Calculated properties

| crystal | space group | method | magnetic moment [μB per atom] |
|---|---|---|---|
| EuPtH₆ | R-3m | r²SCAN | 0.88 |
| RbNaReBr₆ | P-31c | r2SCAN+rVV10 | 0.00 |